Calculated properties

rev-vdW-DF2 gives the band of the O-H stretch of OH bonded to Hf (one mode per cell) at the reacting site after the step O-H* + O-Hf(OH)3* → (O)2Hf(OH)2* + H2O (earlier: HfCl4 binds at O-H and loses Cl as HCl, then H2O replaces the grafted group's Cl with OH, releasing HCl (three times)) on hydroxylated monoclinic HfO2(-111), with 2.3 terminal OH and 2.3 bridging OH per nm² (1.3 nm² cell) (remark: the product may have lower forms) a mean length of the stretching bonds of 0.964 Å.